HfZrN2 [C2/m, #12], (010) slab, 4.7 Å thin film
functional: DFT (r2SCAN)
surface energy: 2.65 J/m²

SrMg2Zn2 [I4/mmm, #139], (100) slab, 6.6 Å thin film
functional: HSEsol
remark: doubtful: it includes the strain energy of another functional's geometry
surface energy: 0.79 J/m²

Ti4IrRh [P4/mmm, #123], (101) slab, 8.7 Å thin film
functional: DFT (r2SCAN)
surface energy: 2.52 J/m²

ZrTaW2C4 [P21/m, #11], (001) slab, 9.0 Å thin film
functional: SevenNet-0 (machine-learned potential)
surface energy: 0.96 J/m²

Sr2MgS3 [P-3m1, #164], (10-10) slab, 10.5 Å thin film
functional: DFT (PBEsol)
surface energy: 0.95 J/m²

alpha-NaHg, (001) slab, 10.3 Å thin film
functional: DFT-LDA
remark: doubtful: it includes the strain energy of another functional's geometry
surface energy: 0.40 J/m²

PtPd6Ag2 [C2/m, #12], (100) slab, 8.3 Å thin film
functional: DFT (r2SCAN)
surface energy: 1.57 J/m²

AgZnPO4 (silver zinc phosphate) [I-4, #82], (100) slab, 7.7 Å thin film
functional: HSEsol
remark: doubtful: it includes the strain energy of another functional's geometry
surface energy: 0.59 J/m²